Simulation summary

When Rh₅Sn₃ (Pbam, #55) is calculated with r²SCAN, the computed band-gap energy is 0.0 eV.
When BiNbReO₆ (P-1, #2) is calculated with HSE, the total magnetic moment per atom is 0.0 μB per atom.
We ran r²SCAN+U on CuNiO2 (I41/amd) and found that its enthalpy of formation is -1.0 eV per atom.
When LuScV₂Ge₂ (I4mm, #107) is calculated with r²SCAN, the bulk modulus is 94 GPa.